Simulation summary

| Formula | Space group | Theory | States at the Fermi level [per eV per atom] |
|---|---|---|---|
| ZrTi3C2Sb2 | P3m1, No. 156 | r2SCAN meta-GGA | 0.64 |
| Hf4PdC3 | R-3m, No. 166 | r2SCAN meta-GGA | 0.37 |